Within r²SCAN, CoSi2 in Cmce is found to have a bulk elastic modulus of 198 GPa. In the lab, CoSi2 (Fm-3m) shows a bulk modulus of 158 GPa (298 K, 660 Å film on Si(100), from fitted C11 and C12, Brillouin scattering).